Calculated properties

compound & case & method & remark & result \\
\hline
two-atom system of uncharged K and Xe in free space & lowest electronic state found, head-on collision, by centre-of-mass energy & scalar-relativistic Hartree-Fock & not checked against measurements & classical turning point at 1000 eV 0.609 angstrom; classical turning point at 3000 eV 0.4136 angstrom \\
two-atom system of uncharged K and Ta in free space & lowest electronic state found, head-on collision, by centre-of-mass energy & scalar-relativistic MP2 & not checked against measurements; lacks spin-orbit coupling, which matters here & classical turning point at 10 eV 1.661 angstrom; classical turning point at 30 eV 1.381 angstrom; classical turning point at 100 eV 1.081 angstrom \\
two-atom system of uncharged Sr and Sb in free space & lowest electronic state found, head-on collision, by centre-of-mass energy & scalar-relativistic CCSD(T) & not checked against measurements & classical turning point at 1000 eV 0.697 angstrom; classical turning point at 3000 eV 0.4894 angstrom \\
two-atom system of uncharged Rh and Pt in free space & lowest electronic state found, head-on collision, by centre-of-mass energy & scalar-relativistic ωB97M-V & not checked against measurements & classical turning point at 300 eV 0.966 angstrom; classical turning point at 1000 eV 0.737 angstrom; classical turning point at 3000 eV 0.541 angstrom \\
an isolated pair of neutral F and Kr atoms & lowest electronic state found, head-on collision, by centre-of-mass energy & scalar-relativistic PBE0 & not checked against measurements & classical turning point at 1 eV 1.815 angstrom; classical turning point at 3 eV 1.611 angstrom; classical turning point at 10 eV 1.344 angstrom; classical turning point at 30 eV 1.099 angstrom; classical turning point at 100 eV 0.861 angstrom; classical turning point at 300 eV 0.653 angstrom \\
two-atom system of uncharged Zn and Bi in free space & lowest electronic state found, head-on collision, by centre-of-mass energy & scalar-relativistic LDA & not checked against measurements & classical turning point at 300 eV 0.922 angstrom; classical turning point at 1000 eV 0.681 angstrom; classical turning point at 3000 eV 0.501 angstrom \\
two-atom system of uncharged Se and Tl in free space & lowest electronic state found, head-on collision, by centre-of-mass energy & scalar-relativistic CCSD(T) & not checked against measurements & classical turning point at 300 eV 0.948 angstrom; classical turning point at 1000 eV 0.703 angstrom; classical turning point at 3000 eV 0.514 angstrom \\
an isolated pair of neutral Ca and Pt atoms & lowest electronic state found, head-on collision, by centre-of-mass energy & scalar-relativistic Hartree-Fock & not checked against measurements; lacks spin-orbit coupling, which matters here & classical turning point at 3 eV 1.838 angstrom; classical turning point at 10 eV 1.594 angstrom; classical turning point at 30 eV 1.356 angstrom; classical turning point at 100 eV 1.088 angstrom \\